With DFT (PBE), we obtain for LuNi₂Si₂ (I4/mmm, tetragonal) (lattice parameters set to HfNi₂Si₂ values) a density of states within about 0.2 eV of the Fermi energy of 0.689 states/eV per atom, an isotropically averaged Drude plasma energy of 5.127 eV, an intraband plasma frequency ωp (E ∥ ab) of 4.474 eV, a Drude plasma energy ħω_p along the c axis of 6.232 eV, a ρ × λ (directional average) of 8.901 10⁻¹⁶ Ω m² and an in-plane ρλ product of 10.88 10⁻¹⁶ Ω m².
With DFT (PBEsol), we obtain for Sr2TiRuO6 (I4/m) (remark: doubtful) a density of states within about 0.2 eV of the Fermi energy of 0.545 states/eV per atom.
Calculations on AgSbF2Br2 (P4mm) (-0.5% biaxial strain in the (001) plane) with PBE+D3(BJ) yield a density of states within about 0.2 eV of the Fermi energy of 0.091 states/eV per atom, an E_strain of 0.169 meV per atom and a half-trace of the in-plane stress tensor (compression negative) of -0.401 GPa.
With DFT (PBE), we obtain for FeNiB₂ (Pmn2₁, orthorhombic) (remark: doubtful) a density of states within about 0.2 eV of the Fermi energy of 0.381 states/eV per atom.
Calculations on Ru₃Cu₄Al₃ (Pm, monoclinic) (under an applied pressure of 5 GPa) with r2SCAN meta-GGA yield a density of states within about 0.2 eV of the Fermi energy of 0.494 states/eV per atom.
Calculations on TiSiN (I4₁md, tetragonal) ((001) biaxial strain, ε = +1.6%) with r2SCAN meta-GGA yield a density of states within about 0.2 eV of the Fermi energy of 0.245 states/eV per atom, a spin polarisation of the electronic states near the Fermi level of 35.78 %, a largest single-site spin moment (m_max) of 0.748 μ_B, an E_strain of 4.890 meV per atom and a half-trace of the in-plane stress tensor (compression negative) of 4.253 GPa.
Calculations on ordered W₀.₅Mo₀.₅Rh₃ (P6̄m2, hexagonal) with WC yield a density of states within about 0.2 eV of the Fermi energy of 0.810 states/eV per atom.
Calculations on AuBeSb (P6₃mc, hexagonal) with DFT (PBE) yield a density of states within about 0.2 eV of the Fermi energy of 0.133 states/eV per atom.